Task: estimate the B2GP-PLYP-D3(BJ)//ωB97X-D3(BJ) result for the reaction Y(SH)3(g) + e⁻ → Y(SH)2⁻(g) + SH(g) (remark: not checked against measurements).
Answer: thermochemical threshold energy at 0 K 2.55 eV

Task: estimate the ωB97M-V//ωB97X-D3(BJ) result for the gas-phase ion-pair formation e⁻ + GeMe3(StBu) → GeMe3⁺ + StBu⁻ + e⁻ (remark: not checked against measurements).
Answer: thermochemical threshold energy at 0 K 7.59 eV

Q: What does r²SCAN-D4//ωB97X-D3(BJ) give for the reaction TaCl5(OH2)(g) + e⁻ → TaCl5⁻(g) + H2O(g) (remark: not checked against measurements)?
A: The thermochemical threshold energy at 0 K is -1.63 eV.

Q: What does CCSD(T)//ωB97X-D3(BJ) give for the gas-phase ion-pair formation e⁻ + YCl3(OH2) → YCl2(OH2)⁺ + Cl⁻ + e⁻ (remark: not checked against measurements)?
A: The thermochemical threshold energy at 0 K is 7.78 eV.

Q: What does B2GP-PLYP-D3(BJ)//ωB97X-D3(BJ) give for the electron-induced cleavage of a free NiCl(NH2) molecule into neutral NiCl, the NH2⁺ fragment ion and 2 outgoing electrons (remark: not checked against measurements; spin-contaminated; an electronic state is unsure)?
A: The thermochemical threshold energy at 0 K is 14.69 eV.

Q: What does r²SCAN-D4//ωB97X-D3(BJ) give for the gas-phase ion-pair formation e⁻ + InCl3(thf) → InCl2(thf)⁺ + Cl⁻ + e⁻ (thf: tetrahydrofuran) (remark: not checked against measurements)?
A: The thermochemical threshold energy at 0 K is 7.18 eV.

Q: What does CCSD(T)//ωB97X-D3(BJ) give for the gas-phase dissociative ionization e⁻ + SeH(CF3) → SeH + CF3⁺ + 2 e⁻ (remark: not checked against measurements)?
A: The thermochemical threshold energy at 0 K is 11.75 eV.

Q: What does r²SCAN-D4//ωB97X-D3(BJ) give for the gas-phase dissociative electron attachment e⁻ + AlMe2(SiH3) → AlMe2 + SiH3⁻ (remark: not checked against measurements)?
A: The thermochemical threshold energy at 0 K is 1.53 eV.

Q: What does B2GP-PLYP-D3(BJ)//ωB97X-D3(BJ) give for the gas-phase dissociative electron attachment e⁻ + AsBr2 → AsBr⁻ + Br (remark: not checked against measurements)?
A: The thermochemical threshold energy at 0 K is 1.25 eV.

Task: estimate the ωB97M-V//ωB97X-D3(BJ) result for the gas-phase dissociative electron attachment e⁻ + IrH2F2 → IrHF2 + H⁻ (remark: not checked against measurements).
Answer: thermochemical threshold energy at 0 K 1.77 eV

Task: estimate the r²SCAN-D4//ωB97X-D3(BJ) result for the gas-phase dissociative ionization e⁻ + Ge(allyl)Me3 → GeMe3⁺ + allyl + 2 e⁻ (remark: not checked against measurements).
Answer: thermochemical threshold energy at 0 K 8.83 eV

Task: estimate the r²SCAN-D4//ωB97X-D3(BJ) result for the gas-phase dissociative ionization e⁻ + SnMeI3 → SnI3⁺ + CH3 + 2 e⁻ (remark: not checked against measurements).
Answer: thermochemical threshold energy at 0 K 10.08 eV

Q: What does PBE0-D3(BJ)//ωB97X-D3(BJ) give for the gas-phase dissociative ionization e⁻ + In(O)Me → InO + CH3⁺ + 2 e⁻ (remark: not checked against measurements)?
A: The thermochemical threshold energy at 0 K is 12.13 eV.

Q: What does r²SCAN-D4//ωB97X-D3(BJ) give for the gas-phase dissociative electron attachment e⁻ + SiCl3(OCH2CF3) → SiCl2(OCH2CF3) + Cl⁻ (remark: not checked against measurements)?
A: The thermochemical threshold energy at 0 K is 1.08 eV.

Q: What does ωB97M-V//ωB97X-D3(BJ) give for the gas-phase dissociative electron attachment e⁻ + In(MeCp) → In⁻ + MeCp (remark: not checked against measurements; an atom's spin-orbit lowering may be too small)?
A: The thermochemical threshold energy at 0 K is 2.80 eV.

Task: estimate the PBE0-D3(BJ)//ωB97X-D3(BJ) result for the gas-phase ion-pair formation e⁻ + MoCl3(NEt2) → MoCl3⁻ + NEt2⁺ (rearranged) + e⁻ (remark: not checked against measurements).
Answer: thermochemical threshold energy at 0 K 5.63 eV

Task: estimate the CCSD(T)//ωB97X-D3(BJ) result for electron-impact ion-pair formation from gas-phase MoO(NH2) giving Mo(NH2)⁺ and O⁻ (remark: not checked against measurements; some of this molecule's thresholds have a large triples correction).
Answer: thermochemical threshold energy at 0 K 12.01 eV

Task: estimate the B2GP-PLYP-D3(BJ)//ωB97X-D3(BJ) result for the gas-phase dissociative electron attachment e⁻ + AsH2(NEtMe) → AsH2⁻ + NEtMe (remark: not checked against measurements).
Answer: thermochemical threshold energy at 0 K 1.11 eV

Task: estimate the B2GP-PLYP-D3(BJ)//ωB97X-D3(BJ) result for the gas-phase dissociative ionization e⁻ + AuMe(N2) → Au(N2)⁺ (rearranged) + CH3 + 2 e⁻ (remark: not checked against measurements).
Answer: thermochemical threshold energy at 0 K 11.35 eV

Task: estimate the CCSD(T)//ωB97X-D3(BJ) result for the gas-phase dissociative ionization e⁻ + C2H4 → C2H3⁺ + H + 2 e⁻ (parent molecule: ethylene).
Answer: thermochemical threshold energy at 0 K 13.32 eV

Task: estimate the r²SCAN-D4//ωB97X-D3(BJ) result for the gas-phase dissociative ionization e⁻ + AsH2(OiPr) → AsH2⁺ + OiPr + 2 e⁻ (remark: not checked against measurements).
Answer: thermochemical threshold energy at 0 K 12.30 eV

Task: estimate the ωB97M-V//ωB97X-D3(BJ) result for the gas-phase dissociative ionization e⁻ + SiMe3(tBu) → SiMe2(tBu) + CH3⁺ + 2 e⁻ (remark: not checked against measurements).
Answer: thermochemical threshold energy at 0 K 13.77 eV

Task: estimate the PBE0-D3(BJ)//ωB97X-D3(BJ) result for the gas-phase ion-pair formation e⁻ + MoCl4(OtBu) → MoCl3(OtBu)⁺ + Cl⁻ + e⁻ (remark: not checked against measurements).
Answer: thermochemical threshold energy at 0 K 6.62 eV

Task: estimate the CCSD(T)//ωB97X-D3(BJ) result for the electron-induced ion-pair dissociation of gaseous CoI(CO) into CO⁺ and CoI⁻ (remark: not checked against measurements; a ground state's spin is unsure).
Answer: thermochemical threshold energy at 0 K 14.34 eV